First-principles data

r2SCAN+rVV10 gives BiF5 (space group I4/m) a magnetization M of 0.0 μB/atom.
r2SCAN+rVV10 gives NaAsTe2 (space group Cc) a magnetization M of 0.0 μB/atom.
r²SCAN gives MgRhSb (space group F-43m) a magnetization M of 0.0 μB/atom.
r²SCAN gives cubic CsPbF3 a magnetization M of 0.0 μB/atom.
r²SCAN gives Os2Be7Si2B (space group R3m) a magnetization M of 0.0 μB/atom.
r²SCAN predicts that TlBa2PbO6 (space group R-3) has a magnetization M of 0.0 μB/atom.
r²SCAN gives Ba4HfSn3O12 (space group Im-3m) a magnetization M of 0.0 μB/atom.
r2SCAN+D4 gives ZrPO3N (space group C2/m) a magnetization M of 0.0 μB/atom.
r2SCAN+rVV10 predicts that ordered K1.5Na0.5NiSe2 (space group Pmm2) has a magnetization M of 0.0 μB/atom.
r²SCAN predicts that Ni7CuP16 (space group P-1) has a magnetization M of 0.0 μB/atom.
r2SCAN+rVV10 predicts that CsTlSb2O4 (space group P-1) has a magnetization M of 0.0 μB/atom.
r²SCAN gives MgAgP (space group F-43m) a magnetization M of 0.0 μB/atom.
rev-vdW-DF2 predicts that Sn2SeBr2 (space group R-3m) has a magnetization M of 0.0 μB/atom.
r²SCAN gives Pb3Ga4O6(PO4)2 (space group P321) a magnetization M of 0.0 μB/atom.
HSE predicts that Ba2SrF6 (space group Immm) has a magnetization M of 0.0 μB/atom.
rev-vdW-DF2 gives Bi2Mg2Te5 (space group P-3m1) a magnetization M of 0.0 μB/atom.